## orthorhombic Ti4GaC2 in Cmcm, neutral Ga vacancy defect (VGa), 42-site supercell, all Δμ = 0 relative to the elemental phases
DFT (r2SCAN) results
formation energy E_f: 2.68 eV